DFT results

According to rev-vdW-DF2 on r2SCAN+rVV10 geometries, the reaction Sr-O + H2 → Sr-H + H-O of one molecule with one Sr-O bond in SrTiO₃ glass (one representative site: d(Sr–O) = 2.36 Å, attacked Sr neighbors 8 O, leaving O neighbors 1 Ti + 3 Sr, ∠Sr–O–X = 102°, 110°, 118° from this bond) (remark: barely checked against measurements; a learned potential made the glass; other bonds change too; probably about 0.2 eV too low, to judge by coupled cluster on molecules; the search is unsure in glasses with a metal; reducing the cations instead may be far more favourable; the attacked bond doesn't fully break) has a reaction barrier measured from the free molecule and the empty glass of 1.82 eV.
At the rev-vdW-DF2//r2SCAN+rVV10 level, the reaction O-H* + Ni(acac)2 → O-Ni(acac)* + Hacac (first ligand exchange) on hydroxyl-terminated α-Al₂O₃(0001), 15.3 bridging OH per nm² (cell cross-section 1.37 nm² parallel to the surface) (remark: r2SCAN+rVV10 missed its lab check on barriers; a spin crossing wasn't calculated) shows an apparent barrier referenced to separated reactants of 0.29 eV and a reverse activation energy from the adsorbed products of 0.36 eV.
According to r2SCAN+rVV10, the reaction Si-H + H2S → Si-SH + H2 of one molecule with one Si-H bond in hydrogenated amorphous silicon carbide (SiC:H) with 42% H (modelled as Si40C44H60) (at one 1.49 Å bond picked for a low product, with the attacked Si bonded to 1 H and 3 C, and the leaving H to 1 Si) (remark: barely checked against measurements; the glass is a bond-switching model; probably about 0.2 eV too low, to judge by coupled cluster on molecules) has a reaction barrier measured from the free molecule and the empty glass of 1.98 eV and an activation barrier ΔE‡ referenced to the molecule's most stable precursor state at the bond of 1.33 eV.
At the r2SCAN+rVV10 level, the reaction B-N + CH3OH → B-OCH3 + H-N of one molecule with one B-N bond in a-SiBCN containing 8 at.% H (Si₂₈B₂₄N₅₄C₈H₁₀ cell) (one typical site, d(B–N) = 1.51 Å, attacked B bound to 2 N + 1 C, leaving N to 1 B + 2 Si, ∠(attacked–leaving–neighbor) = 124°, 140°) (remark: barely checked against measurements; the glass is a bond-switching model; this glass's gap and easiest reactions may be those of defects; probably about 0.2 eV too low, to judge by coupled cluster on molecules; the attacked bond doesn't fully break) shows a reaction barrier measured from the free molecule and the empty glass of 2.04 eV and an activation barrier ΔE‡ referenced to the molecule's most stable precursor state at the bond of 2.72 eV.
According to PBE0-D3(BJ) on r2SCAN+rVV10 geometries, the reaction Si-OH + HBr → Si-Br + H2O of one molecule with one Si-OH bond in amorphous SiO₂ with one OH group per six Si atoms (Si₃₆O₇₅H₆ model) (one representative site: d(Si–O) = 1.61 Å, ∠Si–O–H = 120°, attacked Si neighbors 4 O, leaving O neighbors 1 H + 1 Si) (remark: barely checked against measurements; the glass is a bond-switching model; probably about 0.2 eV too low, to judge by coupled cluster on molecules; leaves out any barrier to the bond's final parting) has a reaction barrier measured from the free molecule and the empty glass of 0.96 eV and an activation barrier ΔE‡ referenced to the molecule's most stable precursor state at the bond of 0.13 eV.
At the r2SCAN+rVV10 level, the reaction Si-Si + H2 → Si-H + H-Si of one molecule with one Si-Si bond in amorphous SiOₓ with x = 1.5 (modelled as Si44O66) (at one 2.34 Å bond picked as typical, with the attacked Si bonded to 2 O and 2 Si, and the leaving Si to 4 Si at angles of 96°, 97° and 104° to the bond) (remark: barely checked against measurements; the glass is a bond-switching model; other bonds change too; probably about 0.2 eV too low, to judge by coupled cluster on molecules) shows a reaction barrier measured from the free molecule and the empty glass of 2.29 eV and an activation barrier ΔE‡ referenced to the molecule's most stable precursor state at the bond of 1.95 eV.
According to PBE0-D3(BJ) on r2SCAN+rVV10 geometries, the reaction Al-O + H2 → Al-H + H-O of one molecule with one Al-O bond in Zr₂Al₂O₇ glass (local environment of one typical 1.73 Å bond: 4 O around the attacked Al, 2 Al and 1 Zr around the leaving O, whose remaining bonds make 117° and 130° with that bond) (remark: barely checked against measurements; a learned potential made the glass; other bonds change too; probably about 0.2 eV too low, to judge by coupled cluster on molecules; the search is unsure in glasses with a metal; the attacked bond doesn't fully break) has a reaction barrier measured from the free molecule and the empty glass of 2.08 eV.
According to r2SCAN on r2SCAN+rVV10 geometries, the reaction Te-O + NH3 → Te-NH2 + H-O of one molecule with one Te-O bond in amorphous TeO2 (mean over 3 typical bonds) (remark: barely checked against measurements; a learned potential made the glass; probably about 0.2 eV too low, to judge by coupled cluster on molecules; many such bonds gave no path; at some sites the attacked bond doesn't fully break; at some sites a higher saddle may lie on the way) has a reaction barrier measured from the free molecule and the empty glass of 1.94 eV.
At the PBE0-D3(BJ) on r2SCAN+rVV10 geometries level, the reaction La-O + H2 → La-H + H-O of one molecule with one La-O bond in LaAlO₃ glass (one representative site: d(La–O) = 2.68 Å, attacked La neighbors 6 O, leaving O neighbors 1 Al + 3 La, ∠La–O–X = 92°, 100°, 141° from this bond) (remark: barely checked against measurements; a learned potential made the glass; other bonds change too; probably about 0.2 eV too low, to judge by coupled cluster on molecules; the search is unsure in glasses with a metal; the attacked bond doesn't fully break) shows a reaction barrier measured from the free molecule and the empty glass of 1.80 eV and an activation barrier ΔE‡ referenced to the molecule's most stable precursor state at the bond of 0.95 eV.
According to PBE0-D3(BJ) on r2SCAN+rVV10 geometries, the reaction Al-O + H2 → Al-H + H-O of one molecule with one Al-O bond in HfAl₂O₅ glass (single 1.66 Å bond picked for low TS energy, attacked Al 4-fold coordinated by O, leaving O 2-fold coordinated by Al, bond angle at that O 139°) (remark: barely checked against measurements; a learned potential made the glass; other bonds change too; probably about 0.2 eV too low, to judge by coupled cluster on molecules; the search is unsure in glasses with a metal; the attacked bond doesn't fully break) has a reaction barrier measured from the free molecule and the empty glass of 1.05 eV and an activation barrier ΔE‡ referenced to the molecule's most stable precursor state at the bond of 0.60 eV.
At the r2SCAN on r2SCAN+rVV10 geometries level, the reaction Si-C + HCl → Si-Cl + H-C of one molecule with one Si-C bond in a-SiOCN containing 11 at.% H (Si₄₀O₄₀N₁₈C₁₀H₁₄ cell) (representative scissile bond of 1.88 Å, attacked Si center bearing 2 O and 2 C, departing C bearing 2 H and 2 Si, angled 106°, 107° and 120° from that bond) (remark: barely checked against measurements; the glass is a bond-switching model; probably about 0.2 eV too low, to judge by coupled cluster on molecules) shows a reaction barrier measured from the free molecule and the empty glass of 1.85 eV and an activation barrier ΔE‡ referenced to the molecule's most stable precursor state at the bond of 2.05 eV.
At the rev-vdW-DF2 on r2SCAN+rVV10 geometries level, the reaction Si-O + HBr → Si-Br + H-O of one molecule with one Si-O bond in B- and P-doped silica glass with B:P:Si = 3:2:14 (simulated as Si₂₈B₆P₄O₇₅) (one typical bond, r = 1.61 Å, θ(Si–O–Si) = 150°, nearest neighbors of attacked Si: 4 O, of leaving O: 2 Si) (remark: barely checked against measurements; the glass is a bond-switching model; probably about 0.2 eV too low, to judge by coupled cluster on molecules) shows a reaction barrier measured from the free molecule and the empty glass of 1.78 eV and an activation barrier ΔE‡ referenced to the molecule's most stable precursor state at the bond of 2.06 eV.